Simulation summary

We ran r2SCAN on CoIr in No. 8 and found that its average net Bader charge per Co atom is 0.40 e and its average net Bader charge per Ir atom is -0.40 e.

We ran r2SCAN on MgSc2Nb3N6 in No. 12 and found that its unscreened plasma energy of the conduction electrons is 3.36 eV, its minimum principal-axis bare plasma energy ħω_p,min is 2.03 eV, its energy of the lowest-lying plasmon is 2.42 eV, its width of the transparent window on the high-energy side of the plasmon is 0.00 eV, its plasmonic FOM (−Re ε/Im ε) at 633 nm is 0.59 and its solar absorptivity of the opaque material is 47 %.

When CsGaSe2-mC64 in No. 15 is calculated with r2SCAN+rVV10, the average net Bader charge per Cs atom is 0.80 e, the average net Bader charge per Ga atom is 1.08 e and the average net Bader charge per Se atom is -0.94 e.

We ran r2SCAN on YRh3Cu2 in No. 191 and found that its average Bader volume per Y atom is 15.1 Å3, its average Bader volume per Rh atom is 18.2 Å3 and its average Bader volume per Cu atom is 12.6 Å3.